DFT results

At the r2SCAN + spin-orbit coupling level, negative charge carriers (e⁻) in trirutile zinc antimonate shows a Seebeck coefficient α for a doping density of 1e+18/cm³ at 900 K of -461 μV K⁻¹, a Seebeck coefficient α for a doping density of 1e+19/cm³ at 900 K of -267 μV K⁻¹ and a Seebeck coefficient α for a doping density of 1e+20/cm³ at 900 K of -104 μV K⁻¹.

At the r2SCAN+U level, Ca2NiCoSi4O12 in C2, no. 5 shows an rms vibrational amplitude of calcium along a single axis at T = 298 K of 0.085 angstrom, an rms vibrational amplitude of nickel along a single axis at T = 298 K of 0.067 angstrom, an rms vibrational amplitude of cobalt along a single axis at T = 298 K of 0.069 angstrom, an rms vibrational amplitude of silicon along a single axis at T = 298 K of 0.062 angstrom and an rms vibrational amplitude of oxygen along a single axis at T = 298 K of 0.079 angstrom.

At the r2SCAN+rVV10 level, Ta3SBr7 in Cm (at 300 K) shows a median phonon MFP for thermal transport of 56 nm, a median v_g of heat-carrying phonons of 2.1 km s⁻¹ and a median heat-carrier lifetime of 25 ps.

In experiments on MnB (Pnma), the Debye temperature is 356 K (calorimetric, low-temperature specific heat). According to r²SCAN, MnB (manganese monoboride) in Cmcm, no. 63 has an upper limit of the phonon spectrum of 773 cm^-1, an average phonon frequency of 429 cm^-1, a Debye temperature from the mean phonon frequency of 823 K, a largest phonon band gap of 144 cm^-1, an energy of zero-point lattice vibrations of 79.8 meV per atom and a constant-volume specific heat (Cv, 298 K) of 0.531 J/(g K).

According to r2SCAN+rVV10, K2Cd(SeCN)4·2H2O in C2/c has an average phonon frequency of the K atoms of 113 cm^-1, an average phonon frequency of the Cd atoms of 95 cm^-1, an average phonon frequency of the C atoms of 704 cm^-1, an average phonon frequency of the O atoms of 360 cm^-1, an average phonon frequency of the N atoms of 512 cm^-1 and an average phonon frequency of the H atoms of 1655 cm^-1.

According to r²SCAN, CaLu2O4 in Cmcm, no. 63 (at 600 K) has a frequency at which the normalised accumulated lattice thermal conductivity for 100 nm crystallites reaches 50% of 88 cm^-1 and a frequency at which the normalised accumulated lattice thermal conductivity for 100 nm crystallites reaches 90% of 253 cm^-1.

According to r²SCAN, BaPt2O6 in P-31m, no. 162 (remark: without LO-TO splitting) has a highest-frequency Γ mode without LO–TO splitting of 654 cm^-1.

At the HSE06 + spin-orbit coupling level, negative charge carriers (e⁻) in Sr3Al3N5 in P-1, no. 2 shows a peak thermoelectric power factor per relaxation time at 300 K of 2.3 ×10¹⁰ W/(m K² s), a peak thermoelectric power factor per relaxation time at 600 K of 6.4 ×10¹⁰ W/(m K² s) and a peak thermoelectric power factor per relaxation time at 900 K of 11 ×10¹⁰ W/(m K² s).

According to r²SCAN, Sc3NiPt2In3 in P-62m, no. 189 has a phonon cutoff energy of 30 meV.

According to r2SCAN + spin-orbit coupling, TiS5 in Cmcm, no. 63 (remark: The undoped crystal's own electrons and holes change the coefficient by 10 μV/K or more up to 10¹⁹ per cm³ at 300 K, up to 10¹⁹ at 600 K and up to 10²⁰ at 900 K, and the second set's often at heavier doping and lower temperature too. Those values, of which some even have their sign reversed, hang on the gap, and on giving electrons and holes the same relaxation time. r2SCAN usually makes a gap too narrow. HSE06 gives these bands a gap of 0.06 eV) has an intrinsic Seebeck coefficient along the a axis at 300 K of -25 μV K⁻¹, an intrinsic Seebeck coefficient along the a axis at 600 K of -40 μV K⁻¹, an intrinsic Seebeck coefficient along the a axis at 900 K of -39 μV K⁻¹, an intrinsic S_bb(300 K) of 4 μV K⁻¹, an intrinsic S_bb(600 K) of -39 μV K⁻¹ and an intrinsic S_bb(900 K) of -176 μV K⁻¹.

According to r²SCAN, Pr2ThS5 in Pnma, no. 62 (at 300 K) has a frequency at which the normalised accumulated lattice thermal conductivity for 100 nm crystallites reaches 50% of 48 cm^-1 and a frequency at which the normalised accumulated lattice thermal conductivity for 100 nm crystallites reaches 90% of 122 cm^-1.

At the r2SCAN + spin-orbit coupling level, negative charge carriers (e⁻) in Na2SeO4 (sodium selenate) in Fddd, no. 70 shows a Seebeck coefficient α for a doping density of 1e+18/cm³ at 600 K of -503 μV K⁻¹, a Seebeck coefficient α for a doping density of 1e+19/cm³ at 600 K of -307 μV K⁻¹ and a Seebeck coefficient α for a doping density of 1e+20/cm³ at 600 K of -131 μV K⁻¹.